Computed values

low-density non-crystalline InGaZnO4 (mass density 5.24 g/cm³), O atom (bonded to 1 In, 1 Ga and 1 Zn; 2.14 Å from the defect) at interstitial H (charge +1; as a hydroxyl; nearest metals In at 2.8 Å, Zn at 2.9 Å, In at 3.0 Å, Zn at 3.0 Å and In at 3.1 Å) | HSE06 on r2SCAN geometries (remark: such values missed their lab check; a learned potential made the glass; includes a lasting rearrangement of the glass) | C_Q(¹⁷O): 4.98 MHz